gaseous Co(CO)(NO)(PMe3)⁺ (doublet, cation of: carbonyl(nitrosyl)(trimethylphosphine)cobalt) was studied in ωB97X-D3(BJ), where its Hirshfeld spin population on the nitrosyl ligand equals -0.82 and its Hirshfeld spin population on the trimethylphosphine ligand equals 0.03.